* ZrSnO4 (space group #164), P_O (next to 3 Sn), 1 in 16: DFT (PBEsol) total spin moment per cell 1 Bohr magnetons, maximum local spin moment 0.234 Bohr magnetons
* HfSnSe4 (space group #10), 2D sheet, 1 layer: PBE+D3(BJ) mean nearest-neighbor separation 2.691 Å, thickness excluding van der Waals radii 3.200 Å, lattice parameter a 3.733 Å, cell length b 6.670 Å
* Ba3Ti2O7 (space group #42): DFT (r2SCAN) lattice parameter a 5.688 Å, cell length b 21.28 Å, unit-cell edge length c 5.698 Å
* CdCl2 (space group #166), 2D sheet, 3 layers: rVV10 CBM depth below vacuum 4.7 eV
* SnPbSi4Ge6 (space group #21): PET-OMAD-S (machine-learned potential) E_form 0.1 eV per atom
* In5Bi (space group #166), neutral V_In (10-fold site), 24-atom cell: DFT (PBE) density of states N(E) averaged over approximately EF ± 0.4 eV 0.452 states/eV per atom
* InGa5Te6 (space group #8): PET-OMat-S+D3(BJ) (machine-learned potential) volume per atom 31 Å³ per atom
* C2Si (space group #156), (11-20) facet, 5.9 Å film: HSE03 calculated energy band gap 0.9 eV
* wurtzite CdS (space group #186): DFT (PBE) lattice parameter a 4.196 Å, unit-cell edge length c 6.829 Å, crystal density 4.607 g/cm^3, mean nearest-neighbor separation 2.565 Å, minimum nearest-neighbour distance 2.565 Å; vs observed: a = 4.137 Å (hexagonal), density 4.8 g/cm³ (hexagonal)
* Sn2PbSi (space group P21/m), (010) surface, 6.7 Å film: DFT (r2SCAN) work function 4.6 eV
* Bi2Sb4Te9, 2D sheet: hybrid DFT (HSE06) calculated energy band gap 1.1 eV
* K2Se3 (space group #36): r2SCAN+rVV10 (remark: doubtful: it includes the strain energy of another functional's geometry) E_form -0.9 eV per atom
* defect chalcopyrite HgGa2Se4 (space group I-4), Al substituting for Ga (site 2 of 2), 1 in 10: DFT (PBEsol) calculated widest band gap in the vicinity of the Fermi level 0.977 eV, calculated HOMO-LUMO gap 0.977 eV; vs observed: undoped HgGa2Se4 (I-4): band gap 1.95 eV (300 K, unpolarized, optical absorption)
* B2 NiGa (space group #221), Si_Ga, 1 in 16: SevenNet-0 (machine-learned potential) substitutional energy -0.2 eV
* ZrSiN2O (space group #8): PBE0@PBE calculated energy band gap 5.1 eV
* PtNiSi2 (space group #26), (010) facet, 17.6 Å film: DFT (PBEsol) work function 4.6 eV